compound & symmetry & functional & ΔE$_{f}$ [eV per atom] & observed \\
\hline
Y2RuIr3 & R-3m & r2SCAN & -0.7 & - \\
AgFe2SnSe6 & P-1 & PBEsol & -0.3 & - \\
NaLi$_{5}$Ga$_{7}$AlSb$_{2}$Te$_{12}$ & P1, triclinic & r2SCAN & -0.7 & - \\
Pd$_{2}$CuAl & I4/mmm, tetragonal & r2SCAN & -0.6 & - \\
Mg3BeGa8Te16 & P-4 & r2SCAN & -0.5 & - \\
HfW$_{7}$ & Im$\bar{3}$m, cubic & PBEsol & 0.0 & - \\
Sc$_{2}$VO$_{4}$ & P$\bar{1}$, triclinic & r2SCAN & -3.3 & - \\
Ni11Ge2Se4 & P4mm & r2SCAN+rVV10 & -0.3 & - \\
rhombohedral Bi$_{2}$Se$_{3}$ & R$\bar{3}$m, rhombohedral & r2SCAN+rVV10 & -0.4 & formation enthalpy = -139.95 kJ/mol \\
Cs$_{3}$Al$_{12}$O$_{4}$N$_{10}$ & P$\bar{4}$2m, tetragonal & r2SCAN+rVV10 & -1.8 & - \\
HgPtS$_{2}$ & P2$_{1}$/c, monoclinic & r2SCAN+rVV10 & -0.4 & - \\
Sc$_{15}$N$_{17}$ & P4/mmm, tetragonal & r2SCAN+rVV10 & -2.1 & - \\
MoHg7SbP12 & P-3 & r2SCAN+rVV10 & 0.1 & - \\
Ti$_{2}$Fe$_{4}$AlSb & P4/mmm, tetragonal & BEEF-vdW & -0.4 & - \\
Pt$_{4}$AgAu & P3m1, trigonal & r2SCAN & 0.0 & - \\
Zr$_{2}$TiC$_{2}$ & P$\bar{3}$m1, trigonal & r2SCAN+rVV10 & -0.8 & - \\
KMgAlH$_{6}$ & P$\bar{3}$1c, trigonal & r2SCANh & -0.3 & - \\
orthorhombic BaBi$_{4}$Ti$_{4}$O$_{15}$ & Cmc2$_{1}$, orthorhombic & r2SCAN+U & -2.5 & - \\
MnGa$_{3}$O$_{6}$ & P$\bar{1}$, triclinic & r2SCAN & -2.1 & - \\
MgSi4C4O & P-3m1 & r2SCAN+rVV10 & -0.8 & - \\
MgCdGe$_{2}$As$_{4}$ & I$\bar{4}$, tetragonal & r2SCAN+rVV10 & -0.2 & - \\
GeSi$_{4}$H$_{2}$Br & C2/m, monoclinic & r2SCAN+rVV10 & -0.1 & - \\
HfW3Cl10 & Pnnm & r2SCAN+rVV10 & -1.4 & - \\
Ba3Sn2As4 & P21/c & r2SCAN+rVV10 & -1.0 & - \\
NiAs-type MgS & - & HSEsol & -1.6 & MgS (Fm-3m): formation enthalpy = -351.6 kJ/mol (298 K) \\
NiPtSn$_{2}$ & P$\bar{3}$m1, trigonal & r2SCAN & -0.4 & - \\
Gd$_{12}$Al$_{17}$Si$_{3}$O$_{45}$N$_{3}$ & P1, triclinic & r2SCAN & -3.4 & - \\
Ba3Ti2O7 & I4/mmm & r2SCAN & -3.3 & - \\
HfGa & Pnma, orthorhombic & r2SCAN & -0.6 & - \\
TlBiGe$_{2}$O$_{6}$ & P$\bar{1}$, triclinic & r2SCAN & -1.5 & - \\
MnGe2O6 & P42/mnm & r2SCAN+U & -1.9 & - \\
TiNb$_{2}$WO$_{10}$ & P2$_{1}$/m, monoclinic & rev-vdW-DF2 & -2.7 & - \\